First-principles data

r2SCAN predicts that BaSrSn in No. 62 has a main component Vzz of the EFG tensor at Ba of 4.52 ×10²¹ V/m², a η of the EFG at Ba of 0.60, a magnitude of the Ba quadrupole coupling constant of 25.8 MHz, a highest-frequency Ba NQR line of 13.6 MHz, a main component Vzz of the EFG tensor at Sr of 2.10 ×10²¹ V/m² and a η of the EFG at Sr of 0.25.
r2SCAN predicts that Mg3Ni8Sn in No. 160 has a maximum ρλ over the transport axes of 10.0 ×10⁻¹⁶ Ω m².
r2SCAN predicts that ScMgB4 in No. 191 has an unscreened Drude plasma energy of 4.70 eV, a lowest unscreened intraband plasma energy over electric-field directions of 3.71 eV, a position of the lowest plasmon resonance of 20.24 eV, a total solar absorptance of an opaque surface of 55 %, a visible light transmission (VLT) through a 10 nm film of 44 % and a spectral width of the hyperbolic regime of 0.00 eV.
r2SCAN+rVV10 predicts that Rb3K2AuBi2 in No. 166 has a mean net atomic charge of Rb from Bader analysis of 0.71 e, a mean net atomic charge of K from Bader analysis of 0.71 e, a mean net atomic charge of Au from Bader analysis of -0.85 e and a mean net atomic charge of Bi from Bader analysis of -1.35 e.